Calculated properties

Compound & System & Functional & Br-centred 4p character of the orbital holding the additional electron in the fragmented anion [%] & √⟨r²⟩ for the orbital holding the added electron in the fragmented anion [Å] \\
\hline
gaseous CH2Br2 & name: dibromomethane & ωB97M-V//ωB97X-D3(BJ) & 98 & 1.5 \\